At the r2SCAN level, orthorhombic SnGeO4 (Cmmm, No. 65) shows a heat of formation of -1.79 eV per atom.
According to r2SCAN, the (01-12) surface of Mn6Fe7 (R-3m) has an E_surf of 2.05 J/m².
At the r²SCAN+rVV10 level, the (110) tetragonal MgCdGe2P4 surface (I-4, No. 82) shows an E_surf of 0.90 J/m².
According to HSE06, rock-salt NaCl (Fm-3m) has a computed minimum direct band gap of 6.46 eV, a density of 2.15 g/cm^3 and a formation energy with respect to competing phases of -482 meV atom⁻¹. Measurements on it find a band gap of 8.5 eV (NaCl structure, approximate value) and a density of 2.2 g/cm³ (rocksalt, 298 K).
According to HSE06, tetragonal Ga2TeS2 (I4_1md, No. 109) has a computed minimum direct band gap of 3.14 eV.
At the r²SCAN's bands fitted to HSE06's (with spin-orbit coupling) level, tetragonal CsNaTe (P4/nmm, No. 129) shows a HSE06 band gap of the underlying bands, including spin–orbit coupling of 2.82 eV.
According to r2SCAN, NaGd4S5 (R-3m) has a shear modulus G of 41 GPa and a Young's modulus of 102 GPa.
At the HSE06 level, BaSr3Ti4O12 (I4mm) shows a BTE-calculated a-axis lattice thermal conductivity κL at T = 300 K at the HSE06 level of 4.68 W m-1 K-1, a κL along b at 300 K (BTE, HSE06) of 4.68 W m-1 K-1, a κL along c at 300 K (HSE06, phonon BTE) of 2.94 W m-1 K-1, a thermal-conductivity-weighted median phonon mean free path at 300 K from HSE06 BTE calculations of 1.9 nm, an average lattice thermal conductivity without isotope scattering at 300 K from the Boltzmann transport equation using HSE06 of 4.11 W m-1 K-1 and a relative contribution of four-phonon processes to the scattering of heat-carrying modes at 300 K, from the Boltzmann transport equation with HSE06 of 19.7 %.
At the r²SCAN+DMFT at 600 K with a fixed double counting, paramagnetic, with an assumed rate for phonons level, monoclinic Gd2Mn2C3 (C2/m, No. 12) (remark: with mostly assumed scattering) shows an electrical resistivity at 600 K from dynamical mean-field theory of 104 micro-ohm cm and a paramagnetic-state thermoelectric power at 600 K from dynamical mean-field theory of -4 μV/K.
At the r²SCAN+rVV10 level, Tl5Hg2Te5 (C2/m) shows an ωp (E ∥ a) of 2.08 eV, a b-axis plasma energy ħω_p of 2.11 eV, a plasma frequency along the c axis of 2.49 eV and a largest plasma energy ħω_p along any direction of 2.50 eV.
At the G₀W₀@r²SCAN level, Mg2NiZn3 (R-3m) shows an inelastic lifetime τ of 2 eV electrons in the G0W0 approximation of 9.6 fs, a hot-electron inelastic mean free path at 2 eV calculated with G0W0 of 7.9 nm, a hot-electron inelastic mean free path at 5 eV calculated with G0W0 of 2.9 nm, a G0W0 quasiparticle lifetime of holes 2 eV below the Fermi level of 5.0 fs and an inelastic scattering length of holes at 2 eV in the G0W0 approximation of 0.7 nm.
At the r2SCAN level, monoclinic Sc3Te2Se2 (C2/m, No. 12) shows a volume of 25.5 Å^3/atom.
According to r2SCAN, orthorhombic Mg2MnGa3 (Cmcm, No. 63) has a K0 of 63 GPa.
According to r²SCAN+rVV10, tetragonal Hf5Te4 (I4/m, No. 87) has a net transport spin polarization along the majority-spin direction of 0.00 %, a square root of the Fermi-surface average of v_F² of 3.38 10⁵ m/s, a minimum plasma frequency over all directions of 2.66 eV, a resistivity–MFP product of 24.3 10⁻¹⁶ Ω m², a best-axis resistivity scaling figure of merit ρ0 × λ of 23.2 10⁻¹⁶ Ω m² and a resistivity scaling figure of merit ρ0 × λ (worst axis) of 24.8 10⁻¹⁶ Ω m².
According to r2SCAN, tetragonal VPd2Cu (I4/mmm, No. 139) has a density of 9.87 g/cm^3, a formation energy with respect to competing phases of -2 meV atom⁻¹, a cohesive energy Ec of 4.43 eV per atom and a DOS at the Fermi level of 0.51 per eV per atom.
At the r²SCAN, with half a hole level, monoclinic Rb2Zn2O3 (C2/m, No. 12) (element: O, hole: half) shows an energy of the first inflection point in the half-core-hole (HCH) oxygen K-edge XANES of 531.9 eV, a photon energy of the first O 1s absorption maximum with half a core electron removed of 536.0 eV, a first-peak cross-section in the oxygen K-edge XAS calculated with a half core hole (HCH) of 1.325 Mb and a highest-intensity O K-edge XAS peak position (HCH) of 536.0 eV.